{"formula": "CaNiZn", "sg": "Imma, No. 74", "xc": "HSEsol", "density of states within about 0.2 eV of the Fermi level [states/eV per atom]": 0.480}
{"formula": "W3MoS7O", "sg": "Pm, No. 6", "xc": "rVV10", "hole mass (harmonic mean over directions) [m_e]": 0.737, "shear modulus (Hill average) [GPa]": 37.88, "Young's modulus (Hill average) [GPa]": 93.99, "highest zone-centre vibration of the computed cell [cm⁻¹]": 536.5, "energy of mixing from W3MoS8 and W3MoO8 in the Pmm2 structure [meV/atom]": 37.00, "Poisson's ratio (Hill average)": 0.241}
{"formula": "BaYCuSe3", "sg": "Cmcm, No. 63", "xc": "PBEsol", "remark": "doubtful", "static dielectric constant": 16.0}
{"formula": "ScNbV4", "sg": "F-43m, No. 216", "xc": "MS2", "remark": "doubtful: it includes the strain energy of another functional's geometry", "formation energy [eV per atom]": 0.15}
{"formula": "CsK2Ag3Sb2", "sg": "R-3m, No. 166", "xc": "r2SCAN", "remark": "without LO-TO splitting", "highest zone-center phonon frequency [cm⁻¹]": 199}
{"formula": "CaSnS2", "sg": "P4/mmm, No. 123", "case": "under biaxial strain of +1.5% in the (001) plane", "xc": "PBEsol", "energy relative to the unstrained cell [meV/atom]": 4.666, "mean in-plane stress, positive in tension [GPa]": 2.162}
{"formula": "YLaO3", "sg": "R32, No. 155", "xc": "PET-OMat-S (machine-learned potential)", "volume [Å³ per atom]": 16.2}
{"formula": "MgTiCu4", "sg": "Cmmm, No. 65", "case": "keeping the MgTiAu4 lattice", "xc": "r2SCAN", "mean distance to the nearest neighbour [Å]": 2.761, "mean distance from the Cu site to its 10 nearest neighbours [Å]": 2.835}
{"formula": "MgLaPd2Ga", "sg": "I-4m2, No. 119", "xc": "HSE06", "remark": "without LO-TO splitting", "highest zone-center phonon frequency [cm⁻¹]": 263}
{"formula": "CuGeAsTe", "sg": "R3m, No. 160", "xc": "PBEsol", "remark": "without LO-TO splitting", "highest zone-center phonon frequency [cm⁻¹]": 244}
{"formula": "In2Ga2Sb3As", "sg": "P3m1, No. 156", "case": "under biaxial strain of -1.5% in the (0001) plane", "xc": "LDA", "density of states within about 0.2 eV of the Fermi level [states/eV per atom]": 0.088, "energy relative to the unstrained cell [meV/atom]": 4.744, "mean in-plane stress, positive in tension [GPa]": -1.718}
{"formula": "GaScIn2N4", "sg": "Cm, No. 8", "xc": "PET-OMAD-S (machine-learned potential)", "volume [Å³ per atom]": 11.5}